1. cubic Rb3LiO2 in Pn-3m: DFT-PBEsol formation energy -0.92 eV per atom
2. tetragonal Ba2PbHfO6 in P4/mmm: r²SCAN+rVV10 (remark: doubtful: it includes the strain energy of another functional's geometry) formation energy -2.93 eV per atom
3. monoclinic NbSbO5 in Cc: optB88-vdW (remark: doubtful: it includes the strain energy of another functional's geometry) formation energy -2.24 eV per atom
4. Na5LiTe6 in P-62m: DFT (LDA) (remark: doubtful: it includes the strain energy of another functional's geometry) formation energy -0.68 eV per atom